DFT results

formula; space group; case; theory; remark; result
3C-SiC; F-43m, no. 216; Ni on the Si site (NiSi), 3C polytype, charge +1, spin 1/2, about C3v symmetry, nucleus: C with 4 Si at 1.89 Å, 4.78 Å from the atom with the most spin, mean of 3 alike; PBEsol on HSE06 geometries; -; "isotropic ¹³C hyperfine coupling a 7.42 MHz; axial ¹³C hyperfine coupling b (A∥ = a + 2b) 1.33 MHz; net spin on the atom (in its Voronoi cell) 0.012 electrons"
diamond (C); -; substitutional Y impurity (YC), charge 0, spin 1/2, about Cs symmetry, nucleus: C with 4 C at 1.51 to 1.56 Å, 2.2 Å from the atom with the most spin, mean of 2 alike; r²SCAN on HSE06 geometries; in a test radical the isotropic part was over 25% off the all-electron value; "isotropic ¹³C hyperfine coupling a 27.0 MHz; axial ¹³C hyperfine coupling b (A∥ = a + 2b) 2.71 MHz"